{"compound": "Ag2 Ga1 Si1 Sr1", "space_group": "I4mm", "system": "(100)-oriented surface, d_slab = 8.9 Å", "method": "SOGGA", "work function [eV]": 3.48}
{"compound": "Al3 Ga3 In2 Sb8", "space_group": "P1", "system": "neutral In antisite on the Al site (In(Al)) (site 2 of 3), 32 atoms/cell", "method": "HSE06", "mean outward shift of the defect site's first shell of neighbours [Å]": 0.106, "largest shift of a host atom [Å]": 0.136}
{"compound": "As2 Rh1 Sc6", "space_group": "P31m", "system": "Ti substitutional on Sc (Ti(Sc)) (12-fold site), 1 out of 18", "method": "HISS", "density of states within about 0.4 eV of the Fermi level [states/eV per atom]": 0.542}
{"compound": "Ca1 Ir2 O6", "space_group": "P-31m", "method": "MACE-MPA-0 (machine-learned potential)", "remark": "without LO-TO splitting", "highest zone-center phonon frequency [cm⁻¹]": 560}